Within r²SCAN+U+rVV10, orthorhombic La2TiO5 is found to have a bulk modulus of 130 GPa.
Within r²SCAN+rVV10, CdAlSbTe [Pmn21] is found to have a bulk modulus of 48 GPa.
Within DFT (r2SCAN), ilmenite-type MnGeO3 [R-3] is found to have a bulk modulus of 186 GPa.
Within DFT (r2SCAN), NaAgGa6 [P4/mmm] is found to have a bulk modulus of 54 GPa.
Within DFT (r2SCAN), NdIrSi3 [I4mm] is found to have a bulk modulus of 135 GPa.
Ag2ZnIn2S5 [C222_1] was studied in r²SCAN+rVV10, where its bulk modulus equals 66 GPa.
RuMo2Se4 [P-1] was studied in DFT (r2SCAN), where its bulk modulus equals 48 GPa.
GaAlO3 [Pna2_1] was studied in r²SCAN+rVV10, where its bulk modulus equals 214 GPa.